Cs4MgAs2 (R-3m) by WC → heat of formation -0.54 eV atom⁻¹
(100) MgAuZn2 surface (I-4m2), t_film = 8.1 Å by HSE06 (remark: doubtful: it includes the strain energy of another functional's geometry) → surface energy per unit area 0.94 J/m2
ordered In0.5Ga0.5P (R3m), P_In[0] defect (site 1 of 4), 48 atoms per supercell by r2SCAN+rVV10 → net spin magnetization integrated over the cell 0.000 Bohr magnetons, highest spin magnetic moment among all atomic sites 0.000 Bohr magnetons
(11-20) Sc3HfC2S2 surface (P3m1), t_film = 5.1 Å by HSE06 → work function Φ 2.95 eV
(100) V2IrTe6 surface (C2/m), t_film = 9.6 Å by PBEsol → net magnetization 0.33 μ_B/atom
Ir7SbSi10 (Cm), close pair by PBEsol (remark: doubtful: the cells may differ in a second way, such as a distortion that only some of them made, so their differences needn't come from the stated change) → electronic density of states near the Fermi level (within about 0.4 eV) 0.294 states/eV per atom
(010) Sc5HfZn6 surface (Cmmm), t_film = 7.0 Å by r2SCAN → ⟨d_NN⟩ 2.833 Å, z_max − z_min of the slab's atomic positions 4.838 Å, minimum distance between any two atoms 2.801 Å
C15 TiCo2, Ge_Co defect, site fraction 1/16 by PBEsol → ΔE_sub -0.84 eV
(100) Ni2Cu13 surface (P-1), t_film = 8.1 Å by HISS → electronic density of states near the Fermi level (within about 0.2 eV) 0.245 states/eV per atom
Ca2Nb2O7 (Fd-3m), Cu substituting for Nb, 1 in 8 by PBE0 (remark: doubtful) → calculated max. energy gap near E_F 1.490 eV, net spin magnetization integrated over the cell 0.000 Bohr magnetons, highest spin magnetic moment among all atomic sites 0.618 Bohr magnetons [observed: undoped Ca2Nb2O7 (phase not stated): band gap 4.3 eV (powder)]
RbAuC2 (P4/mmm), (110) surface, 12.6 Å film by HSE12+SOC (remark: doubtful: it includes the strain energy of another functional's geometry) → surface energy per unit area 0.13 J/m2
Ti3NbSi2 (Fmm2) by HSE06 → electronic density of states near the Fermi level (within about 0.4 eV) 0.411 states/eV per atom